We ran harmonic transition-state theory on optB88-vdW//rev-vdW-DF2 on the reaction Ru(CO)5* → Ru(CO)4* + CO* on Al-terminated RuAl(100) (remark: the same calculation in rev-vdW-DF2 missed its lab check on barriers) and found that its log10 of the forward rate constant in s⁻¹ (200 °C) is 13.0, its log10 of the forward rate constant in s⁻¹ (300 °C) is 13.1, its log10 of the forward rate constant in s⁻¹ (400 °C) is 13.1, its log10 of the backward rate constant in s⁻¹ (300 °C, per site at unit coverages) is 6.4 and its log10 of the reaction probability per collision from the gas (300 °C) is 0.0. When the reaction CH3Cl* → CH3* + Cl* on N/Ti-terminated TiN(100) is calculated with harmonic transition-state theory on optB88-vdW//rev-vdW-DF2 (remark: the same calculation in rev-vdW-DF2 missed its lab check on barriers; a structure isn't fully relaxed), the log10 of the forward rate constant in s⁻¹ (200 °C) is 11.2, the log10 of the forward rate constant in s⁻¹ (300 °C) is 11.7, the log10 of the forward rate constant in s⁻¹ (400 °C) is 12.0, the log10 of the backward rate constant in s⁻¹ (300 °C, per site at unit coverages) is -2.8 and the log10 of the reaction probability per collision from the gas (300 °C) is 0.0. We ran harmonic transition-state theory on rev-vdW-DF2 on the reaction RhCp(CO)2* + O* → Rh(cyclo[CCHCHCHCH])(CO)2* + OH* on Rh(111) precovered with 5.1 O per nm² (periodic surface cell of 1.57 square nanometres) (remark: this method missed its lab check on clean surfaces' barriers; may be too fast, as any rise to the separated fragments isn't counted) and found that its log10 of the forward rate constant in s⁻¹ (200 °C, per site at unit coverages) is -3.8, its log10 of the forward rate constant in s⁻¹ (300 °C, per site at unit coverages) is -0.9 and its log10 of the forward rate constant in s⁻¹ (400 °C, per site at unit coverages) is 1.2. We ran harmonic transition-state theory on r2SCAN+rVV10//rev-vdW-DF2 on the reaction MoCpN(CO)* → MoCpN* + CO* on Mo(110) (remark: the same calculation in rev-vdW-DF2 missed its lab check on barriers) and found that its log10 of the forward rate constant in s⁻¹ (200 °C) is 3.4, its log10 of the forward rate constant in s⁻¹ (300 °C) is 5.2, its log10 of the forward rate constant in s⁻¹ (400 °C) is 6.4 and its log10 of the backward rate constant in s⁻¹ (300 °C, per site at unit coverages) is 10.3. When cyclo[C(CHCH<sub>2</sub>)CCCHCH]* + O* → cyclo[C(CHCH)CCCHCH]* + OH* on Ru(10-15) is calculated with harmonic transition-state theory on RPBE//rev-vdW-DF2, the log10 of the forward rate constant in s⁻¹ (200 °C, per site at unit coverages) is -4.9, the log10 of the forward rate constant in s⁻¹ (300 °C, per site at unit coverages) is -1.9, the log10 of the forward rate constant in s⁻¹ (400 °C, per site at unit coverages) is 0.3 and the log10 of the backward rate constant in s⁻¹ (300 °C, per site at unit coverages) is 2.4. When CCO(ads) → CO(ads) + C(ads) on Co(0001) is calculated with harmonic transition-state theory on rev-vdW-DF2 (remark: this method missed its lab check on barriers), the log10 of the forward rate constant in s⁻¹ (200 °C) is 6.0, the log10 of the forward rate constant in s⁻¹ (300 °C) is 7.2, the log10 of the forward rate constant in s⁻¹ (400 °C) is 8.0 and the log10 of the backward rate constant in s⁻¹ (300 °C, per site at unit coverages) is 5.2. When the reaction MoO2Cl2* + SiH3* → MoO2Cl* + SiH3Cl* on Si-terminated hexagonal MoSi2(10-11) is calculated with harmonic transition-state theory on RPBE//rev-vdW-DF2 (remark: further bonds break past the saddle), the log10 of the forward rate constant in s⁻¹ (200 °C, per site at unit coverages) is -0.4, the log10 of the forward rate constant in s⁻¹ (300 °C, per site at unit coverages) is 1.9, the log10 of the forward rate constant in s⁻¹ (400 °C, per site at unit coverages) is 3.4 and the log10 of the backward rate constant in s⁻¹ (300 °C, per site at unit coverages) is 1.5. We ran harmonic transition-state theory on RPBE//rev-vdW-DF2 on the reaction CH3CH(CH3)NC(CH3)NC(CH3)2O* → CH3CH(CH3)NC(CH3)NC(CH3)CH3* + O* on Cu(111) and found that its log10 of the forward rate constant in s⁻¹ (200 °C) is 4.0, its log10 of the forward rate constant in s⁻¹ (300 °C) is 5.7, its log10 of the forward rate constant in s⁻¹ (400 °C) is 6.9 and its log10 of the backward rate constant in s⁻¹ (300 °C, per site at unit coverages) is 13.1. When the TaNBr<sub>2</sub>(a) → TaBr<sub>2</sub>(a) + N(a) step on an ε-TaN(10-11) slab terminated by N is calculated with harmonic transition-state theory on optB88-vdW//rev-vdW-DF2 (remark: the same calculation in rev-vdW-DF2 missed its lab check on barriers; the saddle has no imaginary mode on a rigid slab), the log10 of the forward rate constant in s⁻¹ (200 °C) is -3.9, the log10 of the forward rate constant in s⁻¹ (300 °C) is -0.9, the log10 of the forward rate constant in s⁻¹ (400 °C) is 1.2 and the log10 of the backward rate constant in s⁻¹ (300 °C, per site at unit coverages) is 9.4. We ran harmonic transition-state theory on r2SCAN+rVV10//rev-vdW-DF2 on the reaction Sc(CH3NCH2)* → Sc* + CH3NCH2* on Al/Sc-terminated Al3Sc(111) (remark: the same calculation in rev-vdW-DF2 missed its lab check on barriers; the saddle is mainly another motion than the bond's breaking) and found that its log10 of the forward rate constant in s⁻¹ (200 °C) is 1.6, its log10 of the forward rate constant in s⁻¹ (300 °C) is 3.5, its log10 of the forward rate constant in s⁻¹ (400 °C) is 4.8 and its log10 of the backward rate constant in s⁻¹ (300 °C, per site at unit coverages) is 7.7. We ran harmonic transition-state theory on r2SCAN+rVV10//rev-vdW-DF2 on the reaction CH2NH2* → CHNH2* + H* on Co/Si-terminated CoSi(100) (remark: the same calculation in rev-vdW-DF2 missed its lab check on barriers; the barrier may be too low, as DFT didn't follow the whole path; the slab's lower magnetic state isn't used) and found that its log10 of the forward rate constant in s⁻¹ (200 °C) is 4.3, its log10 of the forward rate constant in s⁻¹ (300 °C) is 6.0, its log10 of the forward rate constant in s⁻¹ (400 °C) is 7.3 and its log10 of the backward rate constant in s⁻¹ (300 °C, per site at unit coverages) is 7.1. When SiCl<sub>2</sub>F_ads → SiCl<sub>2</sub>_ads + F_ads on silicon-terminated Mo<sub>5</sub>Si<sub>3</sub>(110) is calculated with harmonic transition-state theory on RPBE//rev-vdW-DF2, the log10 of the forward rate constant in s⁻¹ (200 °C) is 8.2, the log10 of the forward rate constant in s⁻¹ (300 °C) is 9.1, the log10 of the forward rate constant in s⁻¹ (400 °C) is 9.6 and the log10 of the backward rate constant in s⁻¹ (300 °C, per site at unit coverages) is 7.2. We ran harmonic transition-state theory on optB88-vdW//rev-vdW-DF2 on C<sub>2</sub>H<sub>4</sub>* → CH<sub>2</sub>CH* + H* on Ir(111) already carrying 3.9 × 10¹⁴ C adatoms/cm² (periodic surface cell of 1.03 square nanometres) (remark: the same calculation in rev-vdW-DF2 missed its lab check on clean surfaces' barriers; the search may have missed a lower arrangement of the layer) and found that its log10 of the forward rate constant in s⁻¹ (200 °C) is 7.8, its log10 of the forward rate constant in s⁻¹ (300 °C) is 8.7 and its log10 of the forward rate constant in s⁻¹ (400 °C) is 9.3. We ran harmonic transition-state theory on optB88-vdW//rev-vdW-DF2 on the reaction CH3CH(CH3)NC(CH2)NCH(CH3)CH3* → CH3CH(CH3)NCCH2* + CH3CH(CH3)N* on Si-terminated NiSi2(111) (remark: the same calculation in rev-vdW-DF2 missed its lab check on barriers) and found that its log10 of the forward rate constant in s⁻¹ (200 °C) is 4.0, its log10 of the forward rate constant in s⁻¹ (300 °C) is 5.7, its log10 of the forward rate constant in s⁻¹ (400 °C) is 6.9 and its log10 of the backward rate constant in s⁻¹ (300 °C, per site at unit coverages) is 8.6. We ran harmonic transition-state theory on rev-vdW-DF2 on the Al(CH<sub>3</sub>)F* fragmentation step giving AlF* + CH<sub>3</sub>* on a NiAl(110) slab with an Al/Ni mixed termination (remark: this method missed its lab check on barriers) and found that its log10 of the forward rate constant in s⁻¹ (200 °C) is 2.8, its log10 of the forward rate constant in s⁻¹ (300 °C) is 4.4, its log10 of the forward rate constant in s⁻¹ (400 °C) is 5.6 and its log10 of the backward rate constant in s⁻¹ (300 °C, per site at unit coverages) is 11.4. We ran harmonic transition-state theory on rev-vdW-DF2 on the reaction Al(N(CH3)2)Cl2* → AlCl2* + N(CH3)2* on Al-terminated θ-CuAl2(001) (remark: this method missed its lab check on barriers) and found that its log10 of the forward rate constant in s⁻¹ (200 °C) is 3.4, its log10 of the forward rate constant in s⁻¹ (300 °C) is 5.1, its log10 of the forward rate constant in s⁻¹ (400 °C) is 6.4, its log10 of the backward rate constant in s⁻¹ (300 °C, per site at unit coverages) is 8.5 and its log10 of the reaction probability per collision from the gas (300 °C) is 0.0. When the splitting of SiCl<sub>2</sub>OH* into SiCl<sub>2</sub>* and OH* on the Mo<sub>3</sub>Si(110) surface with silicon as the outermost layer is calculated with harmonic transition-state theory on RPBE//rev-vdW-DF2, the log10 of the forward rate constant in s⁻¹ (200 °C) is 5.7, the log10 of the forward rate constant in s⁻¹ (300 °C) is 6.9, the log10 of the forward rate constant in s⁻¹ (400 °C) is 7.7 and the log10 of the backward rate constant in s⁻¹ (300 °C, per site at unit coverages) is 9.0. When the elementary step CH<sub>2</sub>CHCH* → CHCHCH* + H* at the Ni/Si-terminated (111) surface of NiSi is calculated with harmonic transition-state theory on RPBE//rev-vdW-DF2, the log10 of the forward rate constant in s⁻¹ (200 °C) is 5.1, the log10 of the forward rate constant in s⁻¹ (300 °C) is 6.5, the log10 of the forward rate constant in s⁻¹ (400 °C) is 7.5 and the log10 of the backward rate constant in s⁻¹ (300 °C, per site at unit coverages) is 2.9. We ran harmonic transition-state theory on r2SCAN+rVV10//rev-vdW-DF2 on the reaction HCHO* → HCO* + H* on Sc/Si-terminated ScSi(010) (axes c < a < b) (remark: the same calculation in rev-vdW-DF2 missed its lab check on barriers) and found that its log10 of the forward rate constant in s⁻¹ (200 °C) is 3.9, its log10 of the forward rate constant in s⁻¹ (300 °C) is 5.6, its log10 of the forward rate constant in s⁻¹ (400 °C) is 6.7 and its log10 of the reaction probability per collision from the gas (300 °C) is 0.0. We ran harmonic transition-state theory on r2SCAN+rVV10//rev-vdW-DF2 on the reaction Mo(N(CH3)2)(NH2)* → Mo(HN(CH3)2)(NH)* on Mo/N-terminated β-Mo2N(001) (remark: the same calculation in rev-vdW-DF2 missed its lab check on barriers) and found that its log10 of the forward rate constant in s⁻¹ (200 °C) is -6.9, its log10 of the forward rate constant in s⁻¹ (300 °C) is -3.2, its log10 of the forward rate constant in s⁻¹ (400 °C) is -0.6 and its log10 of the backward rate constant in s⁻¹ (300 °C) is 4.4. We ran harmonic transition-state theory on optB88-vdW//rev-vdW-DF2 on the reaction of adsorbed NH<sub>3</sub> with adsorbed Br to form adsorbed NH<sub>2</sub> and adsorbed HBr on the Si-terminated (10-12) facet of TaSi<sub>2</sub> (remark: the same calculation in rev-vdW-DF2 missed its lab check on barriers) and found that its log10 of the forward rate constant in s⁻¹ (200 °C, per site at unit coverages) is 0.7, its log10 of the forward rate constant in s⁻¹ (300 °C, per site at unit coverages) is 2.9, its log10 of the forward rate constant in s⁻¹ (400 °C, per site at unit coverages) is 4.4 and its log10 of the backward rate constant in s⁻¹ (300 °C, per site at unit coverages) is 8.1. We ran harmonic transition-state theory on RPBE//rev-vdW-DF2 on dissociation of adsorbed SiCl2CH3 into SiClCH3* and Cl* on Si-terminated NbSi2(10-12) and found that its log10 of the forward rate constant in s⁻¹ (200 °C) is 9.2, its log10 of the forward rate constant in s⁻¹ (300 °C) is 9.8, its log10 of the forward rate constant in s⁻¹ (400 °C) is 10.2 and its log10 of the backward rate constant in s⁻¹ (300 °C, per site at unit coverages) is 6.5. When the reaction TaCl2* → TaCl* + Cl* on Al-terminated Al3Ta(110) is calculated with harmonic transition-state theory on RPBE//rev-vdW-DF2, the log10 of the forward rate constant in s⁻¹ (200 °C) is 5.5, the log10 of the forward rate constant in s⁻¹ (300 °C) is 6.7, the log10 of the forward rate constant in s⁻¹ (400 °C) is 7.5 and the log10 of the backward rate constant in s⁻¹ (300 °C, per site at unit coverages) is 9.1. We ran harmonic transition-state theory on optB88-vdW//rev-vdW-DF2 on SiF<sub>3</sub>* → SiF<sub>2</sub>* + F* on the Si/Ti-terminated C54-TiSi<sub>2</sub>(131) surface (lattice parameters a < b < c) (remark: the same calculation in rev-vdW-DF2 missed its lab check on barriers) and found that its log10 of the forward rate constant in s⁻¹ (200 °C) is 11.6, its log10 of the forward rate constant in s⁻¹ (300 °C) is 11.8, its log10 of the forward rate constant in s⁻¹ (400 °C) is 12.0 and its log10 of the backward rate constant in s⁻¹ (300 °C, per site at unit coverages) is 6.9.